GGA-PBE gives trigonal MgCd2CoO4 in P3m1 (remark: not the ground state) a heat of formation of -1.3 eV/atom.

PBE+D3(BJ) predicts that monoclinic niobium ditelluride in C2/m (at a pressure of 6 GPa) has a calculated band gap of 0.0 eV. In experiments on NbTe2 (C2/m) at ambient pressure, the band gap is 0 eV (a metal, no gap).

HSE06@PBE predicts that 2H-PbI2 in P-3m1 (-3.6% biaxial strain in the (0001) plane) has a calculated direct band gap of 2.840 eV. In experiments on unstrained PbI2 (hexagonal, P-3m1), the band gap is 2.32 eV (298 K).

GGA-PBEsol gives hexagonal NiAgAl6 in P-6m2 a mean density of states in a window of roughly ±0.2 eV centred on E_F of 0.509 states/eV per atom.

r²SCAN gives tetragonal Sr2PbTi3O9 in P4/mmm (at a pressure of 4 GPa) a lattice parameter along the a axis of 3.895 Å, a c of 11.69 Å, a crystal density of 6.272 g/cm³, an average nearest-neighbor distance ⟨d_NN⟩ of 2.105 Å, a shortest center-to-vertex distance in the Ti coordination polyhedron of 1.940 Å and a longest Ti bond length in the first coordination shell of 1.965 Å.

GGA-PBEsol predicts that ZrNiSi2 in Pmn21 has a mean density of states in a window of roughly ±0.2 eV centred on E_F of 0.292 states/eV per atom.

HSE06+D3(BJ)+SOC gives SrCaSbI in Pmmm a calculated band gap of 0.0 eV.

GGA-PBEsol predicts that GdPd3 in Pm-3m (+1.6% biaxial strain in the (110) plane, other dimensions held) has an average nearest-neighbor distance ⟨d_NN⟩ of 2.881 Å, a shortest center-to-vertex distance in the Pd coordination polyhedron of 2.881 Å and a longest Pd bond length in the first coordination shell of 2.927 Å.

r²SCAN predicts that trigonal AuCuSnSb in P3m1 has a mean density of states in a window of roughly ±0.2 eV centred on E_F of 0.401 states/eV per atom and an avg. Fermi velocity v_F of 8.302 10⁵ m/s.

r²SCAN predicts that β′-AgZn in Pm-3m (+1% uniaxial strain along [111]) has a calculated band gap of 0.0 eV. Experimentally, unstrained AgZn (phase not stated) has a band gap of 0 eV (metallic, no gap).

SevenNet-l3i5 (machine-learned potential) predicts that tetragonal ordered BaHf0.5Zr0.5O3 in P4/mmm has a single-crystal elastic constant C44 of 83.77 GPa, an isotropic Poisson ratio (VRH) of 0.247, a longitudinal wave velocity of the polycrystalline aggregate of 6.279 km s⁻¹, an isotropic aggregate V_S of 3.640 km s⁻¹ and a Θ_D (elastic) of 486.2 K.

PET-OMat-S (machine-learned potential) predicts that monoclinic Si5Ge7 in C2 (remark: without LO-TO splitting) has a maximum zone-center phonon frequency (no LO-TO splitting) of 433 cm⁻¹.

PW91 gives HfNbSi4 in Amm2 (remark: doubtful: it includes the strain energy of another functional's geometry) a heat of formation of -0.4 eV/atom.

r²SCAN gives B2 ZrRu in Pm-3m (-1.2% equibiaxial strain in (001)) (remark: without LO-TO splitting) a maximum zone-center phonon frequency (no LO-TO splitting) of 194 cm⁻¹.

GGA-PBEsol predicts that spinel LiV2O4 (-0.75% equibiaxial strain in (001)) has a net spin moment of 0.4 μ_B/atom.

GFN1-xTB (tight binding) gives monoclinic NbTi3O8 in C2/m (-2.4% equibiaxial strain in (001)) a mean atomic volume of 9 Å^3/atom.